Computed values

| Formula | Space group | Theory | Calculated band gap [eV] |
|---|---|---|---|
| rhombohedral Cs2Rb6K6Si4Te3F24 | R-3m | HSE06 | 3.0 |
| VIrSi | F-43m | HSE06 | 1.1 |